Computed values

Task: estimate the HSE06 result for o-trizirconium tetranitride.
Answer: calculated direct gap E_g,dir 2.018 eV
In experiments on Zr3N4 (cubic (c-Zr3N4), I-43d), the band gap is 1.6 eV.

Task: estimate the LAK result for BaRuO₄ [I4₁/a] (remark: not the ground state).
Answer: maximum atom-resolved spin moment 1.116 Bohr magnetons

Task: estimate the PBEsol+DMFT result for γ′-TaCo₃ (strained +2.25% in shear between [001] and [110]).
Answer: calculated band gap E_g 0.00 eV

Task: estimate the MS-B86bl result for Sn2Ge3S5 [Immm].
Answer: volume 21.8 A^3/atom